1. MgRhGa (P31m): OFR2 density of states within about 0.4 eV of the Fermi level 0.401 states/eV per atom